Computed values

- −1.5% in-plane-strained GaN(0001) surface covered with H apart from the reacting site, reaction NH2* + H* → NH3(g) (recombinative desorption) at two neighbouring top atoms (Ga-NH2 and Ga-H), H on three top atoms in four, 1.02 nm² cell: r2SCAN+rVV10 (remark: the surface rearranged as it relaxed) N-H distance at the transition state (a bond that the reaction forms) 1.41 Å, Ga-H distance at the transition state (a bond that the reaction breaks) 1.83 Å, Ga-N distance at the transition state (a bond that the reaction breaks) 1.94 Å, lower bound on the transition state's imaginary frequency 1210 cm-1
- bare (101̄0) surface of AlN, etch step *NH + HCl(g) → Cl (on 1 Al) + *NH-H (HCl splitting its H-Cl bond; once the site has reacted with 1 HCl), 0.93 nm² cell: r2SCAN+rVV10 N-H distance at the transition state (a bond that the reaction forms) 1.68 Å, Cl-H distance at the transition state (a bond that the reaction breaks) 1.39 Å, lower bound on the transition state's imaginary frequency 203 cm-1
- clean (0001) surface of ruthenium, reaction triazole → C2H2N3* + H* (by N-H scission; triazole = 1,2,4-triazole), 1.01 nm² cell: r2SCAN+rVV10 N-H distance at the transition state (a bond that the reaction breaks) 1.27 Å, lower bound on the transition state's imaginary frequency 1043 cm-1
- α-cristobalite SiO2(101) with 4.9 single silanols per nm², reaction O-AlEt2* + NH2 → O-AlEt(CH2CH2)* + NH3 (hydrogen abstraction by a radical; following O-H* + AlEt3 → O-AlEt2* + C2H6; the grafted Al is bonded to one O and one OH of the surface), 1.63 nm² cell: r2SCAN+rVV10 N-H distance at the transition state (a bond that the reaction forms) 1.54 Å, C-H distance at the transition state (a bond that the reaction breaks) 1.20 Å, lower bound on the transition state's imaginary frequency 381 cm-1